Computed values

## C in Fd-3m, Be on C's site, charge +1, spin 3/2, about Td symmetry
DD-PBE0 on HSE06 geometries results
total beryllium spin population: 0.31 electrons
total carbon spin population: 2.69 electrons